Computed values

Calculations on Ca2Rh2Sn (#71) with DFT-r2SCAN yield an electric field gradient (EFG) V_zz at tin nuclei of 21.2 ×10²¹ V/m² and an electric field gradient asymmetry η at the tin nucleus of 0.42.
Calculations on SrSc2Pt3 (#123) with DFT-r2SCAN yield an optical dielectric constant (real part, 633 nm) of -6.8 and an imaginary part of the dielectric function at 633 nm of 13.
With r2SCAN+rVV10 shifted to the HSE06 gap, we obtain for C12H12CuN2O6 (Cc) a photon energy hν at the 1 per micron onset of direct absorption of 4.89 eV, a calculated absorption onset relative to the band gap of 0.77 eV, a photon energy hν at the 10 per micron onset of direct absorption of 6.03 eV, an α_direct at λ = 589 nm of 0.00 per μm and an ideal solar cell efficiency for a 0.5 μm thick absorber with direct absorption only of 0.0 %.
Calculations on Sr3Fe2PdO9 (#164) with r2SCAN+U yield a reflectance at 450 nm of 31 %, a reflectance at 550 nm of 37 %, a reflectance at 633 nm of 27 % and a reflectance at 650 nm of 25 %.
With r2SCAN+SOC, we obtain for Tl2SrBr4 (#12) a spin splitting ΔE_VB of 0.00 meV, a valence-band spin-splitting constant of 0.00 eV Å, a conduction-band spin splitting Δ_c of 0.00 meV and a coefficient α of the linear-in-k spin splitting in the conduction band of 0.00 eV Å.
Calculations on LaNiTeO6 (#5) with r2SCAN+U yield a Curie temperature (Tc) of 11 K, a T_ord (mean field) of 17 K, a Weiss temperature θ_W of 17 K, a magnon energy bandwidth of 14 meV, a spin-wave stiffness constant D of 29 meV Å² and an exchange stiffness A of 0.10 pJ/m.
With DFT-r2SCAN, we obtain for PdAu2Zn7 (#156) a maximum ρλ over the transport axes of 13.1 ×10⁻¹⁶ Ω m².
With r2SCAN+rVV10, we obtain for K2TeAt4 (#139) an enthalpy of formation of -0.83 eV per atom.